When a Zn atom (bonded to 4 O at 1.87 to 2.13 Å) in a-InGaZnO4 (defect-free, quenched sample 8) is calculated with r²SCAN with semicore states (remark: such values missed their lab check; a learned potential made the glass), the quadrupole coupling C_Q of ⁶⁷Zn is 29.9 MHz.

We ran DFT (r2SCAN) on a Zn atom (bonded to 5 O; 2.67 Å from the defect) at interstitial H (charge -1; as H on metal; nearest metals Zn at 1.7 Å, Zn at 1.7 Å, Zn at 2.5 Å, Zn at 2.7 Å and Zn at 2.8 Å) in amorphous In-Zn oxide (In:Zn = 1:3) (remark: such values missed their lab check; a learned potential made the glass; usually not the lowest form at this charge) and found that its quadrupole coupling C_Q of ⁶⁷Zn is -12.5 MHz and its field-gradient asymmetry η is 0.63.

We ran DFT (r2SCAN) on a Zn atom (bonded to 4 O; 2.97 Å from the defect) at interstitial H (charge -1; as a hydroxyl; nearest metals Ga at 2.4 Å, Zn at 2.6 Å, In at 2.9 Å, Zn at 3.0 Å and Zn at 3.0 Å) in non-crystalline In–Ga–Zn oxide with [In]:[Ga]:[Zn] = 1:3:2 (remark: such values missed their lab check; a learned potential made the glass; metals trap two of the electrons, and in HSE06 such forms are almost never as stable as charge +1; includes a lasting rearrangement of the glass) and found that its quadrupole coupling C_Q of ⁶⁷Zn is -31.8 MHz and its field-gradient asymmetry η is 0.14.

When a Zn atom (bonded to 4 O; 3.71 Å from the defect) at interstitial H (charge -1; as a hydroxyl; nearest metals Zn at 2.3 Å, Ga at 2.5 Å, Ga at 2.5 Å, Zn at 2.6 Å and Zn at 2.8 Å) in non-crystalline In–Ga–Zn oxide with [In]:[Ga]:[Zn] = 2:1:2 is calculated with HSE06 on r²SCAN geometries (remark: such values missed their lab check; a learned potential made the glass; metals trap two of the electrons, and in HSE06 such forms are almost never as stable as charge +1), the quadrupole coupling C_Q of ⁶⁷Zn is 11.2 MHz.